Y4GaSi3 [Cm] by r2SCAN => mean distance from the Ga site to its 2 nearest neighbours 2.538 Å